When the reaction 2 Al(CH3)3(g) + WO2Cl2(g) → W(s) + 2 AlCl(g) + 2 CO(g) + 3 H2(g) + 4 CH3(g) is calculated with RPBE//rev-vdW-DF2 (remark: this method missed its lab check, putting depositions too far uphill), the electronic reaction energy ΔE_r is 12.38 eV, the Gibbs free energy of reaction at 200 °C and 1 bar partial pressure of each gas is 6.45 eV, the Gibbs free energy of reaction at 300 °C and 1 bar partial pressure of each gas is 5.42 eV and the Gibbs free energy of reaction at 400 °C and 1 bar partial pressure of each gas is 4.40 eV.

We ran DFT (PBEsol) on tetragonal TaAl₃ (space group No. 139) (D022 structure, under a constant hydrostatic pressure of 8 GPa, in tension along [100], other stresses relaxed, stress and strain counted from the hydrostatic state) (remark: not checked against measurements; in r2SCAN an instability sets in before the peak) and found that its ideal tensile strength (ITS, first local maximum in true stress) is 23.7 GPa and its engineering strain corresponding to the ideal tensile strength is 13.8 %.

We ran DFT (r2SCAN) on interstitial As in C (space group Fd-3m) (in the lowest form on its migration path) (remark: a rival form or path lies close; this method missed its lab check) and found that its relaxation volume ΔV_rel of the -1 charge state, Fermi energy at the valence band edge is 22.8 Å³ and its V_rel (q = -1, E_F = CBM) is 22.0 Å³.

We ran r2SCAN+rVV10//rev-vdW-DF2 on the dissociation of adsorbed HI into adsorbed H and I on Ru(0001) with 9.8 preadsorbed CO per nm² (1.02 nm² cell) (remark: the same calculation in rev-vdW-DF2 missed its lab check on clean surfaces' barriers; the clean surface's value is doubtful; the saddle is mainly another motion than the bond's breaking) and found that its transition-state energy relative to that on the clean surface, both referenced to the gas phase is 0.16 eV.

When an O atom (bonded to 3 Al at 1.80 to 1.90 Å; 1.4 Å from the defect's centre; 4.7 Å into the amorphous Al2O3 from the interface) at an O vacancy (charge +2; 4.3 Å into the amorphous Al2O3 from the interface) in a stack of Si(001) with an overlayer of Al₂O₃ is calculated with hybrid DFT (HSE06) (remark: one small model of the interface; includes a wider rearrangement of the stack; an unsure alignment), the IAO atomic charge of oxygen in the electronic ground state is -0.88 e.

We ran r2SCAN+rVV10 on a zero-bias junction of w-Al₀.₆₇Sc₀.₃₃N(0001) with Ti-terminated TiN(111) on both sides (8 cation planes thick, ordered alloy with zigzag chains of the rarer cation, rock-salt TiN strained to fit the film, abrupt single-domain model, polarized from bottom to top, with one N moved from the film's outermost layer into the electrode at the top interface, one per 55 Å², neutral cell, planes counted from the interface that the polarization points away from) (remark: not checked against measurements; the electrode is strained by up to 5.6%) and found that its local band energy relative to E_F in cation plane 1, with the defect minus without is 0.00 eV, its local band energy relative to E_F in cation plane 2, with the defect minus without is -0.06 eV, its local band energy relative to E_F in cation plane 3, with the defect minus without is -0.12 eV, its local band energy relative to E_F in cation plane 4, with the defect minus without is -0.21 eV, its local band energy relative to E_F in cation plane 5, with the defect minus without is -0.30 eV and its local band energy relative to E_F in cation plane 6, with the defect minus without is -0.37 eV.

When La on Zr's site next to Si on Zr's site in monoclinic ZrO2 (space group P21/c) (charge 0, spin 1/2, about C1 symmetry, nucleus: Zr with 7 O at 2.08 to 2.27 Å, 2.27 Å from the atom with the most spin) is calculated with r2SCAN on HSE06 geometries (remark: a lower, rearranged state exists; the isotropic part lacks core polarization; in a test radical the isotropic part was over 25% off the all-electron value), the b(⁹¹Zr) (axial hf coupling, A∥ = a + 2b) is -0.37 MHz.

We ran rev-vdW-DF2 on a single As adatom on bare GaAs(110) (remark: not checked against measurements) and found that its adsorption energy relative to the free atom (negative = bound) is -2.102 eV.

When an O atom (bonded to 1 In, 1 Ga and 2 Zn; 3.52 Å from the defect) (the higher in coupling of 2 such) at interstitial H (charge +1; as a hydroxyl; nearest metals Ga at 2.4 Å, Ga at 2.5 Å, Zn at 2.8 Å, In at 3.4 Å and Zn at 3.5 Å) in amorphous 1:3:6 indium-gallium-zinc oxide is calculated with DFT (r2SCAN) (remark: such values missed their lab check; a learned potential made the glass), the oxygen-17 quadrupolar coupling C_Q is -2.04 MHz and the η_Q is 0.68.

When Li on Ga's site next to interstitial Li in beta-Ga2O3 (space group C2/m) (charge 0, spin 1/2, on the Ga site with 4 O at a mean 1.84 Å, about C1 symmetry) is calculated with PBEsol on HSE06 geometries (remark: a lower, rearranged state exists), the integrated spin density summed over all Ga sites is -0.01 electrons, the integrated spin density summed over all Li sites is 0.00 electrons and the integrated spin density summed over all O sites is 1.02 electrons.

When Co at a substitutional site in diamond-cubic Ge (space group No. 227) (at the measured lattice, charge 0, spin 1/2, about C3v symmetry, nucleus: Ge with 1 Co at 2.38 Å and 3 Ge at 2.44 to 2.47 Å, 2.38 Å from the atom with the most spin, mean of 3 alike) is calculated with DD-PBE0 on HSE06 geometries (remark: may be spin-contaminated), the net unpaired spin inside the atomic Voronoi polyhedron is -0.047 electrons.

When Ni(CH2CHCH2)2 adsorbed on Ni/Si-terminated NiSi(111) precovered with 1.7 CH2CHCH2 per nm² (1.16 nm² cell) is calculated with optB88-vdW//rev-vdW-DF2 (remark: the same calculation in rev-vdW-DF2 missed its lab check on clean surfaces; the layer rearranges into a higher form than its reference, and a lower one may exist; it binds differently on the clean surface), the change in adsorption energy relative to the clean surface (positive = weaker binding) is 1.09 eV.

When a V_O–F complex near the Si(001)/Si₄O₅N₂ interface (0.6 Å into the amorphous Si4O5N2 from interface 1) is calculated with TASK (remark: one site in one model; the same calculation in HSE06 missed its lab check), the E(+1/0) − E_V, with E_V of Si is 0.15 eV and the E(0/-1) − E_V, with E_V of Si is 0.33 eV.

When an O atom (bonded to 2 In and 2 Ga; 2.72 Å from the defect) at an O vacancy holding one H (charge -1; as H on metal; the missing O was bonded to 2 In, 1 Ga and 1 Zn; nearest metals Zn at 1.8 Å, Ga at 2.0 Å, In at 2.2 Å, In at 2.6 Å and In at 3.3 Å) in amorphous 3:2:1 indium-gallium-zinc oxide is calculated with DFT (r2SCAN) (remark: not checked against measurements; a learned potential made the glass; it may ionize in a larger cell; metals trap two of the electrons, and in HSE06 such forms are almost never as stable as charge +1; includes a lasting rearrangement of the glass; without the cell's charged background, about 0.2 eV higher per unit of positive charge; with the core hole its sign may differ), the initial-state O 1s core-level binding energy shift relative to the O average in the defect-free film is 0.38 eV and the O 1s binding energy shift without final-state effects, relative to the same atom in the absence of the defect is -0.01 eV.

When an ordered monolayer of the carboxylic acid C8H8O2 (R-COOH → RCOO* + H*, R = benzyl, H* on a surface anion) on pristine (001) facet of monoclinic-phase WO₃ (3.69 molecules per nm², 2 per cell) is calculated with optB88-vdW on rev-vdW-DF2 geometries (remark: not checked against measurements; protons moved, so the layer isn't quite the equation's product), the reaction energy per molecule relative to the uncoated surface and gas-phase molecules (negative = favorable) is -1.90 eV.

We ran HSE06 ΔSCF on an Al atom (bonded to 3 O at 1.76 to 1.78 Å and 1 N at 1.89 Å; bonded to the added N; 5.2 Å into the amorphous Al2O3 from the interface) at an O vacancy with added N (charge +1; 5.3 Å into the amorphous Al2O3 from the interface) in a stack of a-Al₂O₃/a-InGaZn₄O₇ stack (remark: atoms' shifts narrowly missed their lab check; one small model of the interface; the frozen core made Al's shifts 12% off in test molecules) and found that its Al 2p BE shift (reference: mean peak position inside the amorphous Al₂O₃, defect absent) is 0.34 eV.